Computed values

With MACE-MPA-0 (machine-learned potential), we obtain for the (10-11) surface of RuNi2Cu2 (R-3m) (8.8 Å film) an E_surf of 2.00 J m-2.